The (001) face of dibarium titanate (I4/mmm) was studied in r²SCAN+rVV10, where its ionization potential equals 3.43 eV. The (110) face of CuHg2BS4 (Pmn2_1) was studied in r²SCAN, where its ionization potential equals 5.47 eV. The (100) surface of MgAl2O4 spinel (Fd-3m) was studied in r²SCAN+rVV10, where its ionization potential equals 6.54 eV. The (100) surface of CdUF6 (Fm-3m) was studied in r²SCAN+rVV10, where its ionization potential equals 5.37 eV.